When missing O atom with N added, near the boundary of amorphous HfO2 on amorphous InGa3Zn2O8 (0.1 Å into the amorphous HfO2 from interface 2) is calculated with HSE (remark: one site in one model; one charge is only metastable; the glass itself may hold the carrier; includes a wider rearrangement of the stack; this method missed its lab check), the +1/0 trap level above the valence band edge of amorphous InGa3Zn2O8 is 3.13 eV.
When V_O with 2 added H near the a-Al2O3/a-InGa3Zn2O8 interface (0.3 Å into the amorphous InGa3Zn2O8 from interface 1) is calculated with HSE (remark: one site in one model; the glass itself may hold the carrier; the passivant doesn't stay bonded at the defect; a nearby site is lower; a lower state of another sort isn't counted; includes a wider rearrangement of the stack; an unsure charge correction; its depth differs with its charge; this method missed its lab check), the +4/+2 trap level above the valence band edge of amorphous InGa3Zn2O8 is 2.18 eV.